[the RPA on formation and cohesion (on r²SCAN's orbitals)] SrPdF6 (space group R-3, No. 148): random-phase-approximation (RPA) formation energy = -2.41 eV/atom, E_coh (RPA) = 3.59 eV/atom
[r²SCAN+U] K4Fe3GaO8 (space group Cc, No. 9): maximum on-site magnetic moment = 3.71 Bohr magnetons, μ0M = 0.00 T, ferromagnetic stabilization energy relative to the lowest competing magnetic order = -149 meV per magnetic atom
[r2SCAN] LiMnGa2O4(OH)6 (space group P31m): cell volume per atom = 11 Å³ per atom
[PBEsol+DMFT at 600 K, paramagnetic] Gd3RuO7 (space group Cmc21, No. 36): largest unscreened (instantaneous) local moment along one axis within DMFT = 2.65 Bohr magnetons, largest dynamically screened local magnetic moment along a single axis in the paramagnetic phase (DMFT) = 2.32 Bohr magnetons, DMFT band gap in the paramagnetic phase = 0.9 eV
[r²SCAN+rVV10] Nb2OTe2 (space group P-1, No. 2): cell volume per atom = 23 Å³ per atom
[HSE06] CsScO2 (space group Cmce, No. 64): formation energy = -2.7 eV/atom
[r2SCAN] TaFeAl2 (space group C2/m): formation energy = -0.3 eV/atom
[HSE06+D3] V3As2Se3 (space group P1, No. 1): calculated minimum direct energy gap = 0.78 eV, ρ_calc = 5.83 g/cm3